Calculated properties

crystal & case & functional & WGP ER (λ = 273 nm) [dB] & wire-grid polarizer transmittance at 273 nm [%] \\
\hline
trirutile-type NiSb$_{2}$O$_{6}$ & gap: own, wavelength: 273, period: 110, width: 33, height: 165 & Meep, on r2SCAN+U & 8.4 & 72 \\